Simulation summary

Crystal  Symmetry  System  Functional  Remark  Result  experiment
Na5LiS6  Amm2  (010) plane strained biaxially by +1.6%  PBE  -  hole mass (harmonic mean over directions) 0.977 m_e  -
TiMoN  Imma  +1% axial strain along [010] at fixed cross-section  PBEsol  -  density of states within about 0.2 eV of the Fermi level 0.607 states/eV per atom; energy relative to the unstrained cell 1.758 meV/atom; uniaxial stress, positive in tension 4.883 GPa  -
YHg  Pm-3m  -  LDA  -  formation energy -0.69 eV/atom  -
Ni2In3  P-3m1  -  PBE  -  density of states within about 0.2 eV of the Fermi level 0.356 states/eV per atom  -
TiCoCu2  P4mm  -  PBEsol  -  lattice constant a 3.037 Å; lattice constant c 5.250 Å; density 8.021 g/cm³; mean distance to the nearest neighbour 2.448 Å  -
ordered Mg0.25Zn0.75O  P3m1  -2.25% biaxial strain parallel to (10-10), zero out-of-plane strain  vdW-DF-C09  -  hole mass (harmonic mean over directions) 0.849 m_e  -
Rb2Mg8YLuSb8  C2/m  (001) plane strained biaxially by +1%  PBEsol  -  hole mass (harmonic mean over directions) 0.200 m_e; energy relative to the unstrained cell 1.331 meV/atom; mean in-plane stress, positive in tension 0.735 GPa  -
HfSSe  P3m1  +0.75% uniaxial strain along [1-100]  rev-vdW-DF2  -  energy relative to the unstrained cell 0.527 meV/atom; uniaxial stress, positive in tension 0.970 GPa  -
Nb2Se5  I4/mmm  at 4 GPa  PBE  -  change in volume -11.32 %  -
wurtzite InAs  P63mc  -  PBEsol  -  bulk modulus 55 GPa  InAs (zincblende, F-43m): bulk modulus = 60 GPa
MoSeTe  P3m1  P3m1-type order, 7% pairs of dissimilar atoms  rev-vdW-DF2  -  energy relative to the P-6m2 order -2.000 meV/atom  -
Ge3C  C2/m  (010) plane strained biaxially by +2%  PBE  -  volume 18.0 Å³/atom  -
MgSiN2  P3m1  -  PBEsol  -  theoretical band gap 1.57 eV  MgSiN2 (Pna21): band gap = 5.6 eV (X-ray emission and absorption)
FeAlO3  R32  at 2 GPa  rigid-ion Morse (force field)  -  lowest optical phonon at the zone centre (negative if imaginary) 230.7 cm⁻¹  -
Ga2InPAs2  I-4m2  -  WC  -  hole mass (harmonic mean over directions) 0.068 m_e  -
CuVSSe  Pmm2  -1% biaxial strain in the (001) plane  AM05  -  density of states within about 0.2 eV of the Fermi level 0.454 states/eV per atom; mean Fermi velocity 2.450 10⁵ m/s; spin polarisation near the Fermi level 99.82 %; largest spin moment on one atom 1.877 μB  -
LT-TiPtGe  -  +1.6% biaxial strain parallel to (001), zero out-of-plane strain  PBE  -  hole mass (harmonic mean over directions) 0.630 m_e; energy relative to the unstrained cell 9.119 meV/atom; mean in-plane stress, positive in tension 4.888 GPa  -
BAl5N5P  P3m1  -  PET-OMAD-S (machine-learned potential)  -  formation energy -1.26 eV/atom  -
ScBAs2  Cm  -  PBE  -  mean distance from the As site to its first shell of neighbours 2.332 Å  -
ordered Zr0.5Ti0.5Te0.75Se1.25  -  freestanding sheet  PBEsol  doubtful: it includes the strain energy of another functional's geometry  formation energy -1.01 eV/atom  -
Cs2AuInBr6  P4/mmm  -  optB88-vdW  -  formation energy -1.57 eV/atom  -
MgI2  -  freestanding sheet  PBE+D3(BJ)  -  mean electron effective mass 0.88 m_e  -
1T-SnSe2  -  (0001) plane strained biaxially by +1.2%  PBE+D3(BJ)  -  lattice constant a 3.881 Å; lattice constant c 5.913 Å; density 5.957 g/cm³; mean distance to the nearest neighbour 2.740 Å; shortest distance from Sn to its first shell of neighbours 2.740 Å; longest distance from Sn to its first shell of neighbours 2.740 Å  unstrained SnSe2 (P-3m1): a = 3.81, c = 6.14 Å (single crystal); unstrained SnSe2 (trigonal, P-3m1): density = 6.01 g/cm³
ordered AlP0.5As0.5  P3m1  -  r²SCAN+D3(BJ)  -  mean electron effective mass 0.37 m_e  -